Calculated properties

Compound	Case	Method	Remark	Result
amorphous InGaZnO₄ with a low mass density of 5.24 g cm⁻³	O atom (bonded to 3 In and 1 Zn; 3.27 Å from the defect) at interstitial H (charge +1; as a hydroxyl; nearest metals In at 2.6 Å, In at 2.7 Å, In at 2.7 Å, Zn at 2.7 Å and Zn at 3.6 Å)	LAK on r²SCAN geometries	such values missed their lab check; a learned potential made the glass	¹⁷O C_Q -1.93 MHz
a-In–Ga–Zn–O with cation ratio In:Ga:Zn = 2:1:1	O atom (bonded to 2 In, 1 Ga and 1 Zn; 2.59 Å from the defect) at an O vacancy holding two H (charge 0; as two H on metals; the missing O was bonded to 2 In and 2 Zn; nearest metals Zn at 2.0 Å, In at 2.1 Å, In at 2.2 Å, Zn at 2.5 Å and Zn at 3.4 Å)	DFT-r2SCAN	such values missed their lab check; a learned potential made the glass	¹⁷O C_Q -2.86 MHz; quadrupolar asymmetry parameter η_Q 0.86
a-In–Ga–Zn–O with cation ratio In:Ga:Zn = 5:1:6	O atom (bonded to 1 In and 3 Zn at 1.92 to 2.17 Å), quenched, defect-free, sample ID 3	r²SCAN with semicore states	such values missed their lab check; a learned potential made the glass; the sign means little, as η is near 1	¹⁷O C_Q -2.57 MHz
amorphous In-Ga-Zn oxide (In:Ga:Zn = 10:1:1)	O atom (bonded to 3 In; 3.14 Å from the defect) at an O vacancy (charge +2; the missing O was bonded to 3 In and 1 Zn; nearest metals Zn at 2.3 Å, In at 2.3 Å, In at 2.4 Å, In at 2.7 Å and Zn at 3.1 Å)	LAK on r²SCAN geometries	such values missed their lab check; a learned potential made the glass	¹⁷O C_Q 5.67 MHz
amorphous In-Ga-Zn oxide (In:Ga:Zn = 3:1:1)	O atom (bonded to 3 In and 1 Ga; 3.40 Å from the defect) at an O vacancy holding one H (charge +1; as H on metal; the missing O was bonded to 2 In and 2 Zn; nearest metals Zn at 2.0 Å, In at 2.1 Å, In at 2.4 Å, Zn at 2.6 Å and Zn at 3.1 Å)	DFT-r2SCAN	such values missed their lab check; a learned potential made the glass	¹⁷O C_Q -1.66 MHz; quadrupolar asymmetry parameter η_Q 0.08
a-In–Ga–Zn–O with cation ratio In:Ga:Zn = 1:4:1	O atom (bonded to 2 In, 1 Ga and 1 Zn; 3.46 Å from the defect) at an O vacancy (charge +2; the missing O was bonded to 1 In and 2 Ga; nearest metals In at 2.2 Å, Ga at 2.7 Å, Ga at 2.8 Å, In at 3.3 Å and Ga at 3.5 Å)	HSE06 on r²SCAN geometries	such values missed their lab check; a learned potential made the glass	¹⁷O C_Q -4.01 MHz
a-In–Ga–Zn–O with cation ratio In:Ga:Zn = 4:2:3	O atom (bonded to 4 In; 3.93 Å from the defect) at interstitial H (charge +1; as a hydroxyl; nearest metals Zn at 2.4 Å, Zn at 2.5 Å, Ga at 2.6 Å, In at 2.7 Å and In at 2.8 Å)	HSE06 on r²SCAN geometries	such values missed their lab check; a learned potential made the glass; the sign means little, as η is near 1	¹⁷O C_Q -2.47 MHz
amorphous Ga2O3	O atom (bonded to 3 Ga; 3.00 Å from the defect) at an O vacancy (charge +2; the missing O was bonded to 3 Ga; nearest metals Ga at 2.4 Å, Ga at 2.4 Å, Ga at 3.0 Å, Ga at 3.2 Å and Ga at 3.5 Å)	LAK on r²SCAN geometries	such values missed their lab check; a learned potential made the glass; includes a lasting rearrangement of the glass	¹⁷O C_Q 4.47 MHz
amorphous In-Ga-Zn oxide (In:Ga:Zn = 4:1:1)	O atom (bonded to 3 In and 1 Ga; 3.75 Å from the defect) at an O vacancy holding one H (charge -1; as H on metal; the missing O was bonded to 2 In, 1 Ga and 1 Zn; nearest metals Zn at 1.8 Å, In at 1.8 Å, Zn at 2.5 Å, In at 2.7 Å and In at 3.5 Å)	HSE06 on r²SCAN geometries	such values missed their lab check; a learned potential made the glass; it may ionize in a larger cell; metals trap two of the electrons, and in HSE06 such forms are almost never as stable as charge +1	¹⁷O C_Q -3.56 MHz